Computed values

When CdHg2STe2 (Imm2) is calculated with DFT-HSE06, the calculated lowest direct band-gap energy E_dir is 0.320 eV.